{"compound": "PtSiS3", "space_group": "C2/m", "method": "hybrid DFT (HSE06)", "strong-absorption onset (α = 10 μm⁻¹) [eV]": 3.475, "reflectance (589 nm) [%]": 21.22, "refractive index n (λ = 589 nm)": 2.708, "k (589 nm)": 0.000, "refractive index n (λ = 193 nm)": 2.591, "k (193 nm)": 1.272}